{"formula": "monoclinic Tc5ZnGa3Si6", "sg": "C2, No. 5", "case": "gap: G0W0, wavelength: 589, thickness: 500", "xc": "G0W0 from r²SCAN", "computed G0W0 band gap used for the scissor correction of the spectrum [eV]": 0.73}
{"formula": "Ra2TiSnO6", "sg": "Fm-3m", "xc": "G0W0 from r²SCAN", "computed G0W0 band gap used for the scissor correction of the spectrum [eV]": 4.52, "computed G₀W₀ quasiparticle band gap [eV]": 4.52}